According to r2SCAN meta-GGA, the Sc-Sn-Bi compound Sc$_{10}$Sn$_{3}$Bi$_{3}$ (space group P$\bar{6}$2m, No. 189) has a net magnetic moment of 0.25 μB per atom.

According to r2SCAN meta-GGA, calcium iridium silicide (Ca$_{3}$Ir$_{3}$Si$_{8}$) (space group F$\bar{4}$3m, No. 216) has a nearest neighbours (Ir–Si) of 2.46 Å, a nearest neighbours (Ca–Ir) of 2.90 Å and a nearest neighbours (Ca–Si) of 3.01 Å.

According to r2SCAN meta-GGA, the Y-Zr-In compound Y$_{2}$ZrIn (space group P4/mmm, No. 123) has an absorption of a small sphere in water (400 to 700 nm) of 20 μm²/μm³ and an absorption of a small sphere in water (700 to 1350 nm) of 4.5 μm²/μm³.

At the r2SCAN meta-GGA level, rubidium barium mercury fluoride (Rb$_{2}$BaHgF$_{8}$) (space group P2/m, No. 10) shows a calculated least direct gap of 0.64 eV and a calculated band gap with spin-orbit coupling of 0.65 eV.

According to r2SCAN meta-GGA, the Ca-Ir-Zn-Al compound CaIrZnAl (space group C2/m, No. 12) has a bulk modulus of 57 GPa.

At the HSE06 hybrid DFT level, Ir(HF$_{2}$)F$_{4}$ (space group C2/m, No. 12) shows a calculated band gap of 1.88 eV.

At the r2SCAN meta-GGA level, the La-Mg-Rh-Ag compound La$_{2}$Mg$_{4}$RhAg (space group Amm2, No. 38) shows an electrons per atom (filled shells, La 5d) of 2.7, a band centre from the Fermi level (filled shells, La 5d) of -1.67 eV, an electrons per atom (filled shells, La 4f) of 0.2, a band centre from the Fermi level (filled shells, La 4f) of -1.39 eV, an electrons per atom (filled shells, Rh 4d) of 8.7 and a band centre from the Fermi level (filled shells, Rh 4d) of -2.29 eV.

At the r2SCAN meta-GGA level, MgRu2Al2 (space group P4/mbm) shows a colour CIELAB (L*) of 76, a colour CIELAB (a*) of 1, a colour CIELAB (b*) of 13 and a colour CIELAB (C*) of 13.